r²SCAN gives Re migration by the vacancy mechanism in Ta [Im-3m] (path: the lowest for long-range travel, on Ta's site, paired with a vacancy of Ta) (remark: the same calculation in PBEsol missed its lab check) a hydrostatic component of the migration elastic dipole, saddle vs orientation-averaged minimum, positive for lattice expansion of 1.3 eV.